Simulation summary

NdRhGe2 [Cmcm] by DFT-r2SCAN -> electronic density of states at the Fermi level N(E_F) 0.45 per eV per atom
τ-manganese aluminum [#123] by DFT-r2SCAN -> electronic density of states at the Fermi level N(E_F) 0.36 per eV per atom
orthorhombic ScTiSi2 [#38] by DFT-r2SCAN -> electronic density of states at the Fermi level N(E_F) 0.43 per eV per atom
Ti2MnCoIr2Ga2 [P-4m2] by DFT-r2SCAN -> electronic density of states at the Fermi level N(E_F) 0.30 per eV per atom
rhombohedral Ba8Rh3Pd [#166] by r2SCAN+rVV10 -> electronic density of states at the Fermi level N(E_F) 0.70 per eV per atom
tetragonal RbMnSe2 [#119] by r2SCAN+rVV10 -> electronic density of states at the Fermi level N(E_F) 0.42 per eV per atom
tetragonal La2GaSn8 [#123] by DFT-r2SCAN -> electronic density of states at the Fermi level N(E_F) 0.53 per eV per atom
orthorhombic Sc3ZrNi2 [#26] by DFT-r2SCAN -> electronic density of states at the Fermi level N(E_F) 0.95 per eV per atom
rhombohedral Cs2Sc7CCl18 [#148] by r2SCAN+rVV10 -> electronic density of states at the Fermi level N(E_F) 0.40 per eV per atom
trigonal RbCd2F6 [#162] by DFT-r2SCAN -> electronic density of states at the Fermi level N(E_F) 0.50 per eV per atom
orthorhombic TiMoB [#63] by DFT-r2SCAN -> electronic density of states at the Fermi level N(E_F) 0.47 per eV per atom
monoclinic Mg2Ag2Al [#15] by DFT-r2SCAN -> electronic density of states at the Fermi level N(E_F) 0.26 per eV per atom